First-principles data

Task: estimate the PBEsol+DMFT result for NbCo2Te3 (No. 11).
Answer: largest persistent d-electron local moment in the paramagnet 0.976 μ_B, highest instantaneous on-site magnetic moment of the d electrons 1.753 μ_B and QP mass enhancement 2.012

Task: estimate the HISS result for the (100) surface of Ti5WZn2 (I4/mmm) (11.3 Å film).
Answer: near-Fermi-level density of states (DOS, window half-width ≈ 0.2 eV) 0.729 states/eV per atom

Task: estimate the HSE result for a neutral antimony-on-gallium antisite defect (site 5 of 8) in Ga8PAs4Sb3 (No. 8) (32-atom cell).
Answer: theoretical E_LUMO − E_HOMO 0.162 eV, total spin magnetic moment of the cell 0.000 μ_B and largest atomic spin magnetic moment 0.000 μ_B

Task: estimate the HSE result for the (010) surface of Cs3NaTe4 (Immm) (12.9 Å film).
Answer: theoretical minimum vertical band gap 0.767 eV

Q: What does optPBE-vdW give for TiGa2Al3 (No. 115)?
A: The theoretical energy gap is 0.00 eV.

Q: What does r2SCAN+D4 give for Na3HgF6 (No. 146) (remark: doubtful: the average over energy may be far from the value at the Fermi level itself, and can even change the other way)?
A: The near-Fermi-level density of states (DOS, window half-width ≈ 0.4 eV) is 0.549 states/eV per atom.

Task: estimate the r²SCAN result for neutral boron at an interstitial site in Cu6InO8Cl (No. 225) (32-atom cell).
Answer: largest host-atom relaxation distance 0.224 angstrom

Task: estimate the r²SCAN result for Sn2SiSe2S2 (No. 8).
Answer: E_form -0.49 eV per atom

Q: What does MEAM (force field) give for Fe7Co (No. 123)?
A: The volume per atom is 11.7 A^3/atom.

Task: estimate the TASK result for a sheet of 14H-PbI2 (P3m1) (4 layers).
Answer: VBM depth below vacuum 6.61 eV

Task: estimate the HISS result for the neutral lead vacancy in a sheet of In2PbF4 (28-atom cell).
Answer: theoretical maximum gap around the Fermi energy 1.698 eV, theoretical E_LUMO − E_HOMO 0.663 eV, total spin magnetic moment of the cell 0.000 μ_B and largest atomic spin magnetic moment 0.210 μ_B

Q: What does HSE give for Hg2MgZn3SSe5 (Cm)?
A: The mass per unit volume is 5.789 g/cc, the mean nearest-neighbor separation is 2.481 angstrom, the length of lattice vector a is 13.71 angstrom, the length of lattice vector b is 4.130 angstrom, the c lattice constant is 11.75 angstrom and the conventional-cell β is 115.3 °.

Q: What does PET-OMAD-S (machine-learned potential) give for MgZr2Rh (No. 99)?
A: The B0 is 88 GPa.

Task: estimate the r²SCAN result for the neutral potassium vacancy (site 2 of 3) in K3WO3F3 (No. 146) (30-atom cell) (remark: doubtful: the moment doesn't fit the electron count, so bands are partly filled on this k-mesh).
Answer: total spin magnetic moment of the cell 0.799 μ_B and largest atomic spin magnetic moment 0.158 μ_B

Task: estimate the rVV10 result for Cr substituting for Mo (next to 4 S and 2 Se) in Mo2V2S3Se5 (Pm) (1 in 4).
Answer: near-Fermi-level density of states (DOS, window half-width ≈ 0.4 eV) 0.545 states/eV per atom, spin polarization near the Fermi level -13.18 %, total spin magnetic moment of the cell 1.372 μ_B and largest atomic spin magnetic moment 1.307 μ_B

Q: What does r²SCAN give for the neutral palladium vacancy in ZrPd2Ag (No. 123) (32-atom cell)?
A: The near-Fermi-level density of states (DOS, window half-width ≈ 0.4 eV) is 0.416 states/eV per atom.